Calculated properties

With PET-OMat-S (machine-learned potential), we obtain for S1 Se1 Si1 in No. 24 an energy of mixing from SiS2 and SiSe2 in the I-42d structure of 6.530 meV/atom.